Calculated properties

Q: What does HSE06 on r²SCAN geometries give for Bi-doped In2O3 (Ia-3, 9.5×10²⁰ cm⁻³, 3.12% of In sites substituted) (charge-neutral periodic doping, site bonded to 6 oxygen atoms, cell fixed to the undoped r2SCAN lattice, dopant site symmetry -3, no spin-orbit interaction) (remark: not checked against measurements; another form is close in energy, and other methods may prefer it)?
A: The mean energy of the Bi p level in the conduction band relative to the VBM is 5.89 eV, the bottom of the Bi p level in the conduction band (above the valence band edge) is 5.80 eV, the top of the bismuth p level in the conduction band, referenced to the valence band top is 5.93 eV, the Bi p-level occupancy in the conduction band is 0.0 % and the share on Bi of the Bi p level in the conduction band is 32 %.